First-principles data

Formula, Case, Method, Remark, s-orbital spin population in the atom's PAW sphere [electrons], p-projected spin density integrated over the atomic PAW sphere [electrons], Atomic d spin population ρd within the PAW radius [electrons]
amorphous InGaZnO4 cooled from the melt at 270 K/ps, "In atom (neighbours O at 2.00, 2.05 and 2.23 Å; nearest metal In at 3.07 Å; 2.52 Å from the defect) with the most spin in its sphere at an O vacancy holding one H (charge 0; as H on metal; the missing O was bonded to 1 In and 3 Zn; nearest metals Zn at 1.9 Å, Zn at 2.1 Å, Zn at 2.3 Å, In at 2.5 Å and Ga at 3.7 Å)", HSE06 on r²SCAN geometries, a learned potential made the glass; the structure isn't a minimum in HSE06; this form is never the stable one in HSE06, 0.192, 0.100, 0.001